Simulation summary

We ran DFT-r2SCAN on an O atom (bonded to 3 In and 1 Zn at 1.98 to 2.27 Å) in amorphous In-Ga-Zn oxide (In:Ga:Zn = 2:2:1) (defect-free, quenched sample 5) (remark: such values missed their lab check; a learned potential made the glass) and found that its ¹⁷O C_Q is 1.18 MHz and its quadrupolar asymmetry parameter ηQ is 0.31.

We ran LAK on r2SCAN geometries on an O atom (neighbours In at 2.12 Å (which has 6 O), In at 2.13 Å (6 O), In at 2.14 Å (4 O); 2.59 Å from the defect) at interstitial H (charge -1; as H on metal; nearest metals In at 1.8 Å, Ga at 1.9 Å, In at 2.8 Å, In at 3.0 Å and In at 3.2 Å) in amorphous indium gallium zinc oxide with an atomic ratio of In:Ga:Zn = 3:1:1 (remark: such values missed their lab check; a learned potential made the glass; usually not the lowest form at this charge) and found that its ¹⁷O C_Q is 4.38 MHz and its quadrupolar asymmetry parameter ηQ is 0.32.

When an O atom (bonded to 3 In at 2.10 to 2.13 Å) in a-In2O3 (quenched, defect-free, sample ID 1) is calculated with HSE06 on r2SCAN geometries (remark: such values missed their lab check; a learned potential made the glass), the ¹⁷O C_Q is 4.54 MHz.

When an O atom (bonded to 1 In and 3 Zn; 3.89 Å from the defect) at an O vacancy holding one H (charge +1; as H on metal; the missing O was bonded to 1 In, 1 Ga and 1 Zn; nearest metals Ga at 2.0 Å, In at 2.1 Å, Zn at 2.7 Å, In at 3.1 Å and Ga at 3.4 Å) in amorphous phase of InGaZnO4 (270 K/ps quench) is calculated with HSE06 on r2SCAN geometries (remark: such values missed their lab check; a learned potential made the glass), the ¹⁷O C_Q is -2.10 MHz.

When an O atom (bonded to 4 Zn; 2.98 Å from the defect) at interstitial H (charge +1; as a hydroxyl; nearest metals Zn at 2.5 Å, Zn at 2.5 Å, Zn at 2.6 Å, Zn at 2.7 Å and Zn at 2.8 Å) in amorphous In-Zn-O with In:Zn = 1:5 is calculated with DFT-r2SCAN (remark: such values missed their lab check; a learned potential made the glass; includes a lasting rearrangement of the glass; the sign means little, as η is near 1), the ¹⁷O C_Q is 1.85 MHz and the quadrupolar asymmetry parameter ηQ is 0.93.

When an O atom (bonded to 2 In and 1 Ga; 3.26 Å from the defect) at an O vacancy holding one H (charge +1; as H on metal; the missing O was bonded to 2 In and 1 Ga; nearest metals Ga at 1.9 Å, In at 2.0 Å, In at 2.1 Å, Ga at 3.4 Å and In at 3.6 Å) in amorphous In-Ga-O with In:Ga = 2:1 is calculated with DFT-r2SCAN (remark: such values missed their lab check; a learned potential made the glass), the ¹⁷O C_Q is 6.01 MHz and the quadrupolar asymmetry parameter ηQ is 0.32.

When an O atom (bonded to 3 In; 3.54 Å from the defect) at interstitial H (charge -1; as H on metal; nearest metals In at 2.0 Å, In at 2.0 Å, In at 2.7 Å, In at 3.1 Å and In at 3.2 Å) in amorphous In-Zn-O with In:Zn = 5:1 is calculated with HSE06 on r2SCAN geometries (remark: such values missed their lab check; a learned potential made the glass; usually not the lowest form at this charge; includes a lasting rearrangement of the glass), the ¹⁷O C_Q is 5.47 MHz.

We ran HSE06 on r2SCAN geometries on an O atom (bonded to 2 In and 2 Zn at 1.92 to 2.24 Å) in amorphous indium gallium zinc oxide with an atomic ratio of In:Ga:Zn = 1:1:2 (quenched, defect-free, sample ID 2) (remark: such values missed their lab check; a learned potential made the glass) and found that its ¹⁷O C_Q is -1.62 MHz.

When an O atom (bonded to 3 In and 1 Ga; 3.39 Å from the defect) at interstitial H (charge -1; as a hydroxyl; nearest metals Ga at 2.5 Å, In at 2.6 Å, Ga at 2.8 Å, In at 3.2 Å and In at 3.3 Å) in amorphous In-Ga oxide (In:Ga = 1:1) is calculated with HSE06 on r2SCAN geometries (remark: such values missed their lab check; a learned potential made the glass; metals trap two of the electrons, and in HSE06 such forms are almost never as stable as charge +1), the ¹⁷O C_Q is 2.34 MHz.

When an O atom (bonded to 4 Zn; 3.08 Å from the defect) at an O vacancy holding two H (charge +2; as one H on metal and a hydroxyl; the missing O was bonded to 1 Ga and 3 Zn; nearest metals Ga at 1.9 Å, Zn at 1.9 Å, Zn at 2.1 Å, Zn at 2.8 Å and Zn at 3.3 Å) in amorphous Ga-Zn-O with Ga:Zn = 1:2 is calculated with DFT-r2SCAN (remark: such values missed their lab check; a learned potential made the glass), the ¹⁷O C_Q is 2.16 MHz and the quadrupolar asymmetry parameter ηQ is 0.35.

When an O atom (bonded to 2 In and 1 Ga; 3.19 Å from the defect) at interstitial H (charge +1; as a hydroxyl; nearest metals Zn at 2.3 Å, Zn at 2.4 Å, Ga at 2.5 Å, In at 2.9 Å and In at 2.9 Å) in amorphous indium gallium zinc oxide with an atomic ratio of In:Ga:Zn = 2:1:3 is calculated with HSE06 on r2SCAN geometries (remark: such values missed their lab check; a learned potential made the glass), the ¹⁷O C_Q is 4.36 MHz.

When an O atom (neighbours Ga at 1.81 Å (which has 4 O), Zn at 1.90 Å (5 O), In at 2.23 Å (6 O); 3.4 Å from the defect) at an O vacancy (charge 0; the missing O was bonded to 2 In and 1 Ga; nearest metals In at 1.7 Å, In at 2.3 Å, Ga at 2.4 Å, Ga at 3.1 Å and Zn at 3.5 Å) in amorphous indium gallium zinc oxide with an atomic ratio of In:Ga:Zn = 3:1:2 is calculated with HSE06 on r2SCAN geometries (remark: such values missed their lab check; a learned potential made the glass; it may ionize in a larger cell), the ¹⁷O C_Q is 4.40 MHz and the quadrupolar asymmetry parameter ηQ is 0.35.